formula  symmetry  method  V/N [Å3/atom]
Nb2Cd  Fmmm  PBE  19.0